First-principles data

[r2SCAN meta-GGA] SnMnAg2S4 (Pmn21): maximum spin polarization of the current over all directions = 0.0 %, maximal altermagnetic spin-splitting energy = 0.00 eV, average altermagnetic spin splitting = 0.000 eV, E(lowest non-altermagnetic order) − E(lowest altermagnetic order) = -4.5 meV per magnetic atom
[r2SCAN meta-GGA] Na2MnSiO4 (Pc): maximum spin polarization of the current over all directions = 0.0 %, maximal altermagnetic spin-splitting energy = 0.00 eV, average altermagnetic spin splitting = 0.000 eV, E(lowest non-altermagnetic order) − E(lowest altermagnetic order) = -1.3 meV per magnetic atom
[r2SCAN+U+rVV10] TiVBr6 (C2): maximum spin polarization of the current over all directions = 0.0 %, maximal altermagnetic spin-splitting energy = 0.00 eV, average altermagnetic spin splitting = 0.000 eV, E(lowest non-altermagnetic order) − E(lowest altermagnetic order) = -1.2 meV per magnetic atom
[r2SCAN+rVV10] VCsO2 (I-42d): maximum spin polarization of the current over all directions = 0.0 %, maximal altermagnetic spin-splitting energy = 0.00 eV, average altermagnetic spin splitting = 0.000 eV, E(lowest non-altermagnetic order) − E(lowest altermagnetic order) = -27.4 meV per magnetic atom
[r2SCAN meta-GGA] Cu2BeO3 (P-4m2): maximum spin polarization of the current over all directions = 0.0 %, maximal altermagnetic spin-splitting energy = 0.00 eV, average altermagnetic spin splitting = 0.000 eV, E(lowest non-altermagnetic order) − E(lowest altermagnetic order) = -3.1 meV per magnetic atom
[r2SCAN meta-GGA] MoK2Cl6 (I4/mmm): maximum spin polarization of the current over all directions = 0.0 %, maximal altermagnetic spin-splitting energy = 0.00 eV, average altermagnetic spin splitting = 0.000 eV
[r2SCAN+U] FeTiF6 (P-1): maximum spin polarization of the current over all directions = 0.0 %, maximal altermagnetic spin-splitting energy = 0.00 eV, average altermagnetic spin splitting = 0.000 eV
[r2SCAN meta-GGA] VMn2PN4 (P21): maximum spin polarization of the current over all directions = 0.0 %, maximal altermagnetic spin-splitting energy = 0.00 eV, average altermagnetic spin splitting = 0.000 eV, E(lowest non-altermagnetic order) − E(lowest altermagnetic order) = -13.7 meV per magnetic atom
[r2SCAN meta-GGA] VO2H (Pnma): maximum spin polarization of the current over all directions = 0.0 %, maximal altermagnetic spin-splitting energy = 0.00 eV, average altermagnetic spin splitting = 0.000 eV, E(lowest non-altermagnetic order) − E(lowest altermagnetic order) = -115.5 meV per magnetic atom
[r2SCAN meta-GGA] Cu2PbO3 (Cmme): maximum spin polarization of the current over all directions = 0.0 %, maximal altermagnetic spin-splitting energy = 0.00 eV, average altermagnetic spin splitting = 0.000 eV, E(lowest non-altermagnetic order) − E(lowest altermagnetic order) = -8.4 meV per magnetic atom
[r2SCAN+U+rVV10] CrMoBr6 (P42/m): maximum spin polarization of the current over all directions = 0.0 %, maximal altermagnetic spin-splitting energy = 0.00 eV, average altermagnetic spin splitting = 0.000 eV, E(lowest non-altermagnetic order) − E(lowest altermagnetic order) = -0.6 meV per magnetic atom
[r2SCAN+U] FeO (P21/c): maximum spin polarization of the current over all directions = 0.0 %, maximal altermagnetic spin-splitting energy = 0.00 eV, average altermagnetic spin splitting = 0.000 eV, E(lowest non-altermagnetic order) − E(lowest altermagnetic order) = -18.4 meV per magnetic atom
[r2SCAN meta-GGA] Fe2GeSe4 (P-42m): maximum spin polarization of the current over all directions = 0.0 %, maximal altermagnetic spin-splitting energy = 0.00 eV, average altermagnetic spin splitting = 0.000 eV, E(lowest non-altermagnetic order) − E(lowest altermagnetic order) = -16.6 meV per magnetic atom
[r2SCAN meta-GGA] Cr2Se3 (R-3c): maximum spin polarization of the current over all directions = 0.0 %, maximal altermagnetic spin-splitting energy = 0.00 eV, average altermagnetic spin splitting = 0.000 eV, E(lowest non-altermagnetic order) − E(lowest altermagnetic order) = -88.3 meV per magnetic atom
[r2SCAN+U] PtNiLa2O6 (P21/c): maximum spin polarization of the current over all directions = 0.0 %, maximal altermagnetic spin-splitting energy = 0.00 eV, average altermagnetic spin splitting = 0.000 eV, E(lowest non-altermagnetic order) − E(lowest altermagnetic order) = -7.0 meV per magnetic atom
[r2SCAN+rVV10] MnAgF4 (P21/c): maximum spin polarization of the current over all directions = 0.0 %, maximal altermagnetic spin-splitting energy = 0.00 eV, average altermagnetic spin splitting = 0.000 eV, E(lowest non-altermagnetic order) − E(lowest altermagnetic order) = -15.4 meV per magnetic atom
[r2SCAN+U] V2LiO4 (Cm): maximum spin polarization of the current over all directions = 0.0 %, maximal altermagnetic spin-splitting energy = 0.00 eV, average altermagnetic spin splitting = 0.000 eV, E(lowest non-altermagnetic order) − E(lowest altermagnetic order) = -86.7 meV per magnetic atom
[r2SCAN+U] MnFeIn2O6 (Pc): maximum spin polarization of the current over all directions = 0.0 %, maximal altermagnetic spin-splitting energy = 0.00 eV, average altermagnetic spin splitting = 0.000 eV, E(lowest non-altermagnetic order) − E(lowest altermagnetic order) = -13.8 meV per magnetic atom
[r2SCAN meta-GGA] CrScS3 (Pnma): maximum spin polarization of the current over all directions = 0.0 %, maximal altermagnetic spin-splitting energy = 0.00 eV, average altermagnetic spin splitting = 0.000 eV, E(lowest non-altermagnetic order) − E(lowest altermagnetic order) = -2.3 meV per magnetic atom
[r2SCAN meta-GGA] CuNi2H4P2O10 (P21/c): maximum spin polarization of the current over all directions = 0.0 %, maximal altermagnetic spin-splitting energy = 0.00 eV, average altermagnetic spin splitting = 0.000 eV, E(lowest non-altermagnetic order) − E(lowest altermagnetic order) = -0.2 meV per magnetic atom
[r2SCAN+U] CoB2O4 (C2/c): maximum spin polarization of the current over all directions = 0.0 %, maximal altermagnetic spin-splitting energy = 0.00 eV, average altermagnetic spin splitting = 0.000 eV
[r2SCAN+U] VZrF6 (Fm-3m): maximum spin polarization of the current over all directions = 0.0 %, maximal altermagnetic spin-splitting energy = 0.00 eV, average altermagnetic spin splitting = 0.000 eV
[r2SCAN+U] VCrCs2Cl6 (P42/mcm): maximum spin polarization of the current over all directions = 0.0 %, maximal altermagnetic spin-splitting energy = 0.00 eV, average altermagnetic spin splitting = 0.000 eV, E(lowest non-altermagnetic order) − E(lowest altermagnetic order) = -5.3 meV per magnetic atom
[r2SCAN+U] Ti2O3 (C2/c): maximum spin polarization of the current over all directions = 0.0 %, maximal altermagnetic spin-splitting energy = 0.00 eV, average altermagnetic spin splitting = 0.000 eV, E(lowest non-altermagnetic order) − E(lowest altermagnetic order) = -5.0 meV per magnetic atom
[r2SCAN meta-GGA] tetragonal IrK2Br6: maximum spin polarization of the current over all directions = 0.0 %, maximal altermagnetic spin-splitting energy = 0.00 eV, average altermagnetic spin splitting = 0.000 eV, E(lowest non-altermagnetic order) − E(lowest altermagnetic order) = -23.1 meV per magnetic atom
[r2SCAN+U] TiF2 (Fm-3m): maximum spin polarization of the current over all directions = 0.0 %, maximal altermagnetic spin-splitting energy = 0.00 eV, average altermagnetic spin splitting = 0.000 eV
[r2SCAN+U] perovskite MnDyO3: maximum spin polarization of the current over all directions = 0.0 %, maximal altermagnetic spin-splitting energy = 0.00 eV, average altermagnetic spin splitting = 0.000 eV, E(lowest non-altermagnetic order) − E(lowest altermagnetic order) = -4.3 meV per magnetic atom
[r2SCAN+U+rVV10] MnSrI4 (I41/a): maximum spin polarization of the current over all directions = 0.0 %, maximal altermagnetic spin-splitting energy = 0.00 eV, average altermagnetic spin splitting = 0.000 eV
[r2SCAN+rVV10] BaMnSbF (P4/nmm): maximum spin polarization of the current over all directions = 0.0 %, maximal altermagnetic spin-splitting energy = 0.00 eV, average altermagnetic spin splitting = 0.000 eV
[r2SCAN meta-GGA] Ba4Cu2ZnMoO10 (Fmm2): maximum spin polarization of the current over all directions = 0.0 %, maximal altermagnetic spin-splitting energy = 0.00 eV, average altermagnetic spin splitting = 0.000 eV
[r2SCAN meta-GGA] Mn2CuTlSe3 (Cmme): maximum spin polarization of the current over all directions = 0.0 %, maximal altermagnetic spin-splitting energy = 0.00 eV, average altermagnetic spin splitting = 0.000 eV, E(lowest non-altermagnetic order) − E(lowest altermagnetic order) = -12.6 meV per magnetic atom
[r2SCAN+U] Mn2MgSeF4 (P-4m2): maximum spin polarization of the current over all directions = 0.0 %, maximal altermagnetic spin-splitting energy = 0.00 eV, average altermagnetic spin splitting = 0.000 eV, E(lowest non-altermagnetic order) − E(lowest altermagnetic order) = -14.0 meV per magnetic atom